Within MACE-MPA-0 (machine-learned potential), a Sr_K center in RbKAlF5 [Pmmm, No. 47] (1 of 4 replaced) is found to have a substitutional energy of -0.46 eV.
Within MACE-MPA-0 (machine-learned potential), a Si_Co center in D019 WCo3 [P6_3/mmc, No. 194] (1 of 18 replaced) is found to have a substitutional energy of -0.41 eV.
Within SevenNet-l3i5+D3(BJ) (machine-learned potential), an I_Se center (site 1 of 2) in ordered Hg0.4Zn0.6S0.6Se0.4 [R3m, No. 160] (1 of 8 replaced) is found to have a substitutional energy of -0.13 eV.
An O_N center (site 2 of 5) in Ga2Al4N5As [Cm, No. 8] (1 of 10 replaced) was studied in MACE-MPA-0 (machine-learned potential), where its substitutional energy equals -2.73 eV.
Within BEEF-vdW, a Pb_Mo center (next to 8 Mo) in ordered W0.375Mo0.625 [Im-3m, No. 229] (1 of 20 replaced) (remark: doubtful: it includes the strain energy of another functional's geometry) is found to have a substitutional energy of 2.44 eV.
Within GAM, a Ge_P center in Al6N5P [P31m, No. 157] (1 of 6 replaced) (remark: doubtful: it includes the strain energy of another functional's geometry) is found to have a substitutional energy of 3.89 eV.
Sb substituting for Po in Rb2PoBr6 [Fm-3m] (1 in 4) was studied in vdW-DF2 (remark: doubtful: it includes the strain energy of another functional's geometry), where its substitutional energy equals 0.10 eV.
Within PET-OMAD-S (machine-learned potential), In substituting for Bi (next to 3 Bi and 3 Se) in SnBiSe [P3m1] (1 in 8) (remark: doubtful: it includes the strain energy of another functional's geometry) is found to have a substitutional energy of 0.02 eV.
A Bi_Ge center in TaGe2 [P3_212, No. 153] (1 of 18 replaced) was studied in mBEEF (remark: doubtful: it includes the strain energy of another functional's geometry), where its substitutional energy equals 2.13 eV.
Cu substituting for Ga in zinc-blende GaP [F-43m] (1 in 27) was studied in r2SCAN+rVV10 (remark: doubtful), where its substitutional energy equals 2.07 eV.
Within PET-MAD-S 1.6 (machine-learned potential), a Pb_As center (5-fold site) in LaAs5 [P2_1/m, No. 11] (1 of 30 replaced) is found to have a substitutional energy of 0.50 eV.
Within r2SCAN+D3(BJ), Pd substituting for Si in orthorhombic SiSe2 [Ibam] (1 in 16) is found to have a substitutional energy of 2.65 eV.
Within SCAN+rVV10, a Hg_Ga center (site 2 of 2) in In2Ga3AlAs6 [P-4m2, No. 115] (1 of 6 replaced) (remark: doubtful: it includes the strain energy of another functional's geometry) is found to have a substitutional energy of 1.43 eV.
Bi substituting for Se (site 3 of 4) in AuPSe4 [P-1] (1 in 24) was studied in HSE06+D3(BJ), where its substitutional energy equals 0.93 eV.
Within PBEsol, Cr substituting for Mn (next to 4 Fe, 4 Mn and 4 Ni) in Mn3Fe3PtNi [P4mm] (1 in 12) (remark: doubtful) is found to have a substitutional energy of 0.07 eV.
Within LDA, a Hf_Y center in Y6MoO12 [R-3, No. 148] (1 of 12 replaced) (remark: doubtful: it includes the strain energy of another functional's geometry) is found to have a substitutional energy of -0.05 eV.
A P_O center (site 2 of 3) in Sr2SnO4 [P4_2/ncm, No. 138] (1 of 16 replaced) was studied in r2SCAN+rVV10, where its substitutional energy equals 7.64 eV.
An Ag_Pt center in Rh7Pt [Fm-3m, No. 225] (1 of 4 replaced) was studied in optB88-vdW (remark: doubtful: it includes the strain energy of another functional's geometry), where its substitutional energy equals 1.19 eV.
A P_Ge center in alpha-cristobalite GeO2 [P4_12_12, No. 92] (1 of 8 replaced) was studied in PBEsol, where its substitutional energy equals -0.32 eV.
Within HSE06, an Al_Zn center (site 4 of 5) in ordered Mg0.125Hg0.25Zn0.625S [P3m1, No. 156] (1 of 15 replaced) is found to have a substitutional energy of 0.65 eV.
Ga substituting for Zn (site 2 of 4) in CdHg3Zn4S8 [P3m1] (1 in 12) was studied in r2SCAN+SOC (remark: doubtful: it includes the strain energy of another functional's geometry), where its substitutional energy equals 1.41 eV.
A Cl_S center (6-fold site) in Sc6ZrS8 [Fm-3m, No. 225] (1 of 32 replaced) was studied in r2SCAN (remark: doubtful), where its substitutional energy equals 1.32 eV.
Within HSE06, a Sb_Sn center (8-fold site) in Hf5Sn4 [P6_3/mcm, No. 193] (1 of 16 replaced) (remark: doubtful: it includes the strain energy of another functional's geometry) is found to have a substitutional energy of -0.50 eV.
Within HSE06, a P_O center (next to 2 Ca and 2 Sn) in orthorhombic CaSnO3 (1 of 24 replaced) is found to have a substitutional energy of 6.90 eV.
A Se_S center (6-fold site) in BaMg2S3 [Immm, No. 71] (1 of 27 replaced) was studied in PBEsol, where its substitutional energy equals 0.35 eV.
P substituting for Se in CuIn5S4Se4 [P-42m] (1 in 8) was studied in PET-MAD-S 1.6 (machine-learned potential), where its substitutional energy equals 1.45 eV.
An In_Ge center in YMnGeO5 [P-1, No. 2] (1 of 4 replaced) was studied in r2SCAN, where its substitutional energy equals 1.67 eV.
Within r2SCAN+SOC, an Y_Ta center (site 1 of 2) in 6R-TaSe2 [R3m, No. 160] (1 of 8 replaced) (remark: doubtful: it includes the strain energy of another functional's geometry) is found to have a substitutional energy of -1.76 eV.
A Sb_P center (site 3 of 4) in AlB3P4 [R3m, No. 160] (1 of 16 replaced) was studied in mBEEF (remark: doubtful: it includes the strain energy of another functional's geometry), where its substitutional energy equals 2.74 eV.
Within MACE-MPA-0 (machine-learned potential), an In_Si center in LaCu2GeSi [I4mm, No. 107] (1 of 5 replaced) is found to have a substitutional energy of 0.95 eV.
Within r2SCAN, a Pb_La center in low-temperature orthorhombic La2CuO4 (1 of 8 replaced) is found to have a substitutional energy of 6.31 eV.
An As_Ge center (site 2 of 3) in ordered Si0.5Ge0.5 [C2, No. 5] (1 of 15 replaced) was studied in HSE06 (remark: doubtful: it includes the strain energy of another functional's geometry), where its substitutional energy equals 0.71 eV.